Computed values

Pd8Li intermetallic (I4/mmm, no. 139), keeping the Pd8Cu lattice by r2SCAN meta-GGA => average nearest-neighbor distance 2.706 Å, average distance from the Li site to its 12 nearest neighbors 2.716 Å
NbNi3 intermetallic (Pmmn, no. 59), shear strain of +0.75% between the [010] and [100] directions by r2SCAN meta-GGA => average nearest-neighbor distance 2.503 Å, smallest first-neighbour distance of nickel 2.492 Å, distance from nickel to the furthest atom in its first coordination sphere 2.688 Å
MoNi7 intermetallic (P-6m2, no. 187), ε_biax = +1% in the (0001) plane, all other strains zero by r2SCAN meta-GGA => average nearest-neighbor distance 2.494 Å, smallest first-neighbour distance of molybdenum 2.515 Å, distance from molybdenum to the furthest atom in its first coordination sphere 2.525 Å
ytterbium nickel arsenide YbNi2As2 (I4/mmm, no. 139), ε_biax = +2% in the (100) plane, all other strains zero by r2SCAN meta-GGA => average nearest-neighbor distance 2.508 Å, smallest first-neighbour distance of nickel 2.347 Å, distance from nickel to the furthest atom in its first coordination sphere 2.359 Å
CoPtNi (P3m1), +3% biaxial strain in the (11-20) plane, other dimensions held by GGA-PBEsol => average nearest-neighbor distance 2.521 Å, smallest first-neighbour distance of nickel 2.470 Å, distance from nickel to the furthest atom in its first coordination sphere 2.737 Å
ordered SnS0.2SeTe0.8 (P3m1, no. 156), ε_biax = +2% in the (0001) plane, all other strains zero by r2SCAN+D3(BJ) => average nearest-neighbor distance 2.808 Å, smallest first-neighbour distance of tellurium 2.910 Å, distance from tellurium to the furthest atom in its first coordination sphere 2.927 Å
Al5 Ga1 N5 Sb1 (P3m1, no. 156), ε_biax = +2.25% in the (0001) plane, all other strains zero by r2SCAN+rVV10 => average nearest-neighbor distance 1.992 Å, smallest first-neighbour distance of antimony 2.775 Å, distance from antimony to the furthest atom in its first coordination sphere 3.170 Å
cadmium tin selenide CdSn4Se5 (R-3m, no. 166), keeping the MgSn4Se5 lattice by r2SCAN meta-GGA => average nearest-neighbor distance 2.952 Å, average distance from the Cd site to its 6 nearest neighbors 2.873 Å
Ca2LiGa3Al4 (P-4m2), on the lattice of Ca2CuGa3Al4 by r2SCAN meta-GGA => average nearest-neighbor distance 2.661 Å, average distance from the Li site to its 4 nearest neighbors 2.559 Å
Lu4Co2NiZn intermetallic (R-3m, no. 166), keeping the Sc4Co2NiZn lattice by r2SCAN meta-GGA => average nearest-neighbor distance 2.708 Å, average distance from the Lu site to its 14 nearest neighbors 2.925 Å
ordered Hg0.5Cd0.5Se0.5Te0.5 (P3m1, no. 156), ε = +2.4% along [1-100], all other strain components zero by r2SCAN meta-GGA => average nearest-neighbor distance 2.754 Å, smallest first-neighbour distance of cadmium 2.730 Å, distance from cadmium to the furthest atom in its first coordination sphere 2.876 Å
S2 Se4 Ta1 Te2 V3 (P3m1, no. 156), keeping the W3TaS2Se4Te2 lattice by r2SCAN+D3(BJ) => average nearest-neighbor distance 2.503 Å, average distance from the V site to its 6 nearest neighbors 2.517 Å